DFT results

PBEsol on HSE06 geometries predicts that an O vacancy (charge 0; 2.3 Å into the amorphous SiO2 from the interface at the C face (000-1) of 4H-SiC; nearest its centre are Si at 1.4 Å, Si at 1.4 Å and O at 2.4 Å) in a stack of nitrided SiO2 layer on the basal faces of 4H-SiC (remark: atoms' shifts narrowly missed their lab check; one small model of the interface) has a defect-induced ΔE_B(Si 2p) (initial state, one atom 1.4 Å from the defect center, lower of 2 distinct values there) of -0.12 eV, an initial-state Si 2p core-level shift (CLS) in binding energy due to the defect for a single atom at 1.4 Å from its centre (higher in value of 2 inequivalent sites there) of -0.01 eV, an initial-state contribution to the defect-induced O 1s binding-energy shift ΔE_B, averaged over 2 atoms at a distance of 2.4 Å from the defect center of 0.07 eV, an initial-state contribution to the defect-induced O 1s binding-energy shift ΔE_B, averaged over 2 atoms at a distance of 2.5 Å from the defect center of 0.10 eV, an initial-state O 1s BE with the defect minus that without it, for one atom 2.8 Å from the defect center of -0.09 eV and an initial-state C 1s BE with the defect minus that without it, for one atom 3.0 Å from the defect center of 0.14 eV.